Simulation summary

## hydroxyl-terminated hexagonal La2O3(0001) with a surface OH density of 10.0 nm⁻², reaction O-AlCl2* + H2O → O-AlCl(OH)* + HCl (co-reactant's ligand exchange; following O-H* + AlCl3 → O-AlCl2* + HCl; the grafted Al is bonded to one O and one OH of the surface), slab model with a 1.20 nm² lateral cell
ωB97M-V//r2SCAN+rVV10 results
remark: r2SCAN+rVV10 missed its lab check on barriers; other bonds change too; the barrier may be largely the molecule's release from another site; the products lie above the transition state; the saddle covers only part of the step; the saddle may be that of another motion
activation barrier (from the adsorbed state): 0.90 eV
transition-state energy (relative to the separated reactants): 0.08 eV
overall barrier (largest rise from any state to a later one, desorption included): 1.86 eV

## H-terminated diamond(100)-(2×1), one H per dimer atom, etch step (*C)2(*CH)CH + HF(g) → (*C)2CHF + *CH2 (HF breaking the C-C dimer bond), simulation box with 1.01 nm² in-plane area
HSE06-D3(BJ)//r2SCAN+rVV10 results
remark: r2SCAN+rVV10 missed its lab check on barriers
activation barrier (from the adsorbed state): 3.00 eV
transition-state energy (relative to the separated reactants): 2.87 eV
reverse barrier: 1.34 eV

## a-HfO2 with 6.7 OH/nm², etch step *Hf + *OH + HF(g) + NH3(g) → *Hf-F + H2O(g) + NH3(g) (HF turning OH into H2O, with NH3 as the proton's relay), periodic surface cell, 1.19 nm² in area
HSE06-D3(BJ)//r2SCAN+rVV10 results
remark: not checked against measurements; a higher saddle may lie on the way; one patch of a glass that a learned potential made; the saddle covers only a later part of the step
activation barrier (from the start of the path): 0.03 eV
transition-state energy (relative to the separated reactants): -1.51 eV

## α-cristobalite SiO2(101) with 4.9 single silanols per nm², reaction O-AlMeCl* + H2O2 → O-AlCl(OMe)* + H2O (oxidant's insertion; following O-H* + AlMe2Cl → O-AlMeCl* + CH4; the grafted Al is bonded to one O and one OH of the surface), 1.63 nm² cell
rev-vdW-DF2//r2SCAN+rVV10 results
remark: not checked against measurements; a higher saddle may lie on the way
activation barrier (from the adsorbed state): 1.07 eV
transition-state energy (relative to the separated reactants): 0.21 eV
reverse barrier (from the adsorbed products): 4.36 eV

## (OH + H)/AlN(10-10) at a coverage of one OH on each surface Al and one H on each surface N, reaction O-H* + ZnEt2 → O-ZnEt* + C2H6 (first ligand exchange), simulation box cross-sectional area: 0.93 nm2
rev-vdW-DF2//r2SCAN+rVV10 results
remark: r2SCAN+rVV10 missed its lab check on barriers
activation barrier (from the adsorbed state): 0.69 eV
transition-state energy (relative to the separated reactants): 0.00 eV
reverse barrier (from the adsorbed products): 1.55 eV
overall barrier (largest rise from any state to a later one, desorption included): 0.69 eV

## otherwise adsorbate-free Ge(001)-2×1 at −1.5% in-plane strain, reaction SiH2Cl* → SiHCl* + H* (decomposition of an adsorbed fragment; the group's H moves to a surface Ge atom that is three or more bonds from its site, and its Si atom bonds to a surface Ge atom that is two bonds from its site) at the two atoms of one dimer (Ge-SiH2Cl and Ge-Cl), slab model with a 2.48 nm² lateral cell
rev-vdW-DF2//r2SCAN+rVV10 results
remark: r2SCAN+rVV10 missed its lab check on barriers; a higher saddle may lie on the way; a lower path may exist; a state with two lone dangling bonds may have a lower, spin-polarized form; other bonds change too; the reference surface relaxed to a lower form; the surface rearranged as it relaxed
activation barrier: 1.64 eV
reverse barrier: 0.97 eV

## β-Si3N4(0001) surface with 6.0 NH2 groups and 6.0 NH groups per nm², etch step (*N)2(*NH)GeF + HCl(g) → (*N)2GeClF···*NH2 (HCl adding across the Ge-N back bond (to *NH); Ge in place of the reacting Si atom), simulation box with 1.50 nm² in-plane area
r2SCAN+rVV10 results
remark: this method missed its lab check on barriers; a higher saddle may lie on the way; a proton is already shared or passed in the adsorbed state
activation barrier (from the adsorbed state): 1.29 eV

## LiF(100) facet, ligand transfer F* + HI → I* + HF, which hands I to a top Li atom (originally bonded to 5 F), periodic surface cell, 1.18 nm² in area
HSE06-D3(BJ)//r2SCAN+rVV10 results
remark: r2SCAN+rVV10 missed its lab check on barriers; no saddle was found; the ligand ends on another atom
activation barrier (from the adsorbed state): 0.50 eV

## a-La2Si2O7, reaction Si-O + CH3OH → Si-OCH3 + H-O of one molecule with one Si-O bond, at one 1.63 Å bond picked for a low transition state and for a low product, with the attacked Si bonded to 4 O, and the leaving O to 1 Si and 2 La at angles of 100° and 130° to the bond
PBE0-D3(BJ) on r2SCAN+rVV10 geometries results
remark: barely checked against measurements; a learned potential made the glass; other bonds change too; probably about 0.2 eV too low, to judge by coupled cluster on molecules; the search is unsure in glasses with a metal; the highest of 2 saddles; includes the molecule's move from another atom, where it may react more easily
activation barrier (from the molecule's lowest state beside the bond): 0.25 eV

## hydrogen-terminated silicon (110) with one Si-H bond per top-layer atom, etch step (*Si)(*SiH)SiF2 + HF(g) + NH3(g) → (*SiH)SiF3 + *SiH + NH3(g) (HF breaking the Si-Si back bond, with NH3 as the proton's relay; once the site has reacted with 1 HF), simulation box with 1.25 nm² in-plane area
HSE06-D3(BJ)//r2SCAN+rVV10 with a ωB97M-V cluster correction results
remark: r2SCAN+rVV10 missed its lab check on barriers
activation barrier (from an intermediate): 0.22 eV
transition-state energy (relative to the separated reactants): -0.74 eV

## α-AlF3(01-12) with one added AlF3 unit, ligand transfer F* + SOCl2 → Cl* + SOFCl, which hands Cl to the added Al atom (originally bonded to 5 F), 1.92 nm² cell
RPBE//r2SCAN+rVV10 results
remark: r2SCAN+rVV10 missed its lab check on barriers; a lower path may exist; the barrier may be largely the molecule's release from another site
activation barrier (from the adsorbed state): 2.46 eV
transition-state energy (relative to the separated reactants): 2.14 eV
reverse barrier (from the adsorbed products): 1.89 eV

## Pd(111) surface, no adsorbates or surface termination groups, reaction Ti(NMe2)4 → Ti(NMe2)3* + NMe2* (dissociative adsorption), slab model with a 1.05 nm² lateral cell
rev-vdW-DF2//r2SCAN+rVV10 results
remark: r2SCAN+rVV10 missed its lab check on barriers; crowded by its periodic images; its electronic state is in doubt; the saddle may be that of another motion
activation barrier (from the adsorbed state): 0.73 eV
transition-state energy (relative to the separated reactants): -1.76 eV
reverse barrier: 0.01 eV
overall barrier (largest rise from any state to a later one): 0.73 eV

## a-Al2O3 with 7.2 F atoms/nm², etch step *AlF2 + HF(g) → *AlF2-F + H (on 1 O) (HF splitting its H-F bond), initial bond lengths of the site's one Al: Al–F 1.65 and 1.72 Å, Al–O 1.79 and 1.82 Å, 1.11 nm² surface cell
HSE06-D3(BJ)//r2SCAN+rVV10 results
remark: not checked against measurements; a higher saddle may lie on the way; a lower path may exist; one patch of a glass that a learned potential made; one site of one small amorphous model; the surface is metastable, as it has a lower form
activation barrier (from the adsorbed state): 0.98 eV
transition-state energy (relative to the separated reactants): 0.08 eV
reverse barrier: 1.02 eV

## H-terminated Si0.5Ge0.5(100)-(2×1) with one H per dimer atom, etch step (*Ge)2(*GeH)SiH + HCl(g) → (*Ge)(*GeH)SiHCl + *GeH (HCl breaking the Si-Ge back bond), reacting Si: initial d(Si-H) = 1.49 Å, d(Si-Ge) = 2.38, 2.39, 2.45 Å, 2.38 Å bond broken, 1.22 nm² supercell
RPBE//r2SCAN+rVV10 results
remark: r2SCAN+rVV10 missed its lab check on barriers; a lower path may exist; one random arrangement of the alloy
activation barrier (from the adsorbed state): 1.59 eV
transition-state energy (relative to the separated reactants): 1.73 eV
reverse barrier: 1.31 eV
overall barrier (largest rise from any state to a later one): 1.73 eV

## LaF3(0001) facet, ligand transfer F* + BBr3 → Br* + BFBr2, which hands Br to a top La atom (originally bonded to 9 F), periodic surface cell, 1.33 nm² in area
rev-vdW-DF2//r2SCAN+rVV10 results
remark: r2SCAN+rVV10 missed its lab check on barriers; a lower path may exist
activation barrier (from the adsorbed state): 0.60 eV
transition-state energy (relative to the separated reactants): -0.57 eV
reverse barrier (from the adsorbed products): 1.24 eV

## clean (100) surface of ZrN, etch step CF4(g) → CF3 (on 2 Zr) + F (on 1 Zr) (CF4 breaking its C-F bond), periodic surface cell, 1.36 nm² in area
RPBE//r2SCAN+rVV10 results
remark: not checked against measurements; its electronic state is in doubt
activation barrier (from the adsorbed state): 0.62 eV
transition-state energy (relative to the separated reactants): 0.84 eV
reverse barrier: 3.71 eV
overall barrier (largest rise from any state to a later one): 0.84 eV